| compound | space group | case | theory | result |
|---|---|---|---|---|
| NbWMo2S8 | Pmm2, #25 | -2% biaxial strain parallel to (010) | DFT-r2SCAN | density of electronic states g(E) within roughly 0.4 eV on either side of the Fermi level 0.218 states/eV per atom |
| ZnCdC2O6 | R-3 | - | DFT-PBE | V/N 10.9 Å3/atom |
| Sr2RuSnO6 | I4/m, #87 | - | SevenNet-0 (machine-learned potential) | V/N 13.3 Å3/atom |
| Fe2SbPSe6 | - | 2D slab | DFT-PBEsol | lattice constant a 6.218 Å; mean NN distance 2.327 Å; distance between the outermost atomic planes 3.338 Å; shortest bond length from Sb to its first coordination sphere 2.605 Å; maximum first-shell bond length around antimony 2.725 Å |